- monoclinic ordered PbS0.5Se0.25Te0.25 (Pm), biaxial ε∥ = +1.5%, (100) plane: r2SCAN+rVV10 hole mass (harmonic mean over directions) 0.346 m_e, energy relative to the unstrained cell 2.564 meV/atom, mean in-plane stress, positive in tension 0.920 GPa